RuCo (space group P2/m), (001) face, 12.7 Å thick film | PBE | E_vac − E_F 4.95 eV
Ti3NbN4 (space group R-3m), (11-20) surface, 6.0 Å film | WC | E_vac − E_F 3.10 eV
LuReNiAl (space group F-43m), (110) face, 6.7 Å thick film | PBE+rVV10L | E_vac − E_F 3.94 eV
ordered Hf0.5Ti0.5Te2, neutral missing tellurium atom (next to 2 Hf and 1 Ti) in a sheet, 36-atom supercell | r²SCAN+D3(BJ) | E_vac − E_F 4.72 eV